formula & symmetry & case & functional & substitution energy E$_{sub}$ [eV] \\
\hline
inverse spinel MgIn$_2$O$_4$ & Imma, no. 74 & point defect Cd$_{\mathrm{In}}$ (6-fold site), 1 in 8 & r²SCAN & 3.26 \\